First-principles data

Calculations on the (110) surface of SiSn (space group F-43m) (12.7 Å film, hydrogen-capped) with HSE06@PBE yield a valence band maximum below the vacuum level of 4.8 eV.
Calculations on the (010) surface of ZrNb3 (space group Cmmm) (9.6 Å film) with DFT (PBEsol) (remark: doubtful) yield a DOS near EF (about ±0.2 eV) of 1.444 states/eV per atom.